Computed values

## CoSnTa₂O₈ (Cmmm, No. 65), window: 50 130
HSE06 results
frequency of the most intense IR-active phonon from 50 to 130 cm⁻¹ with the HSE06 hybrid functional: 78 cm^-1
HSE06 band strength of the strongest infrared absorption between 50 and 130 cm⁻¹: 1005 km/mol per formula unit
total IR intensity per unit volume between 50 and 130 cm⁻¹ (HSE06): 7.21 km/mol per Å³
fraction of the full spectrum's total infrared intensity carried by the strongest line from 50 to 130 cm⁻¹, calculated with HSE06: 7 %
ω_max(Γ) in HSE06 without LO-TO splitting: 839 cm^-1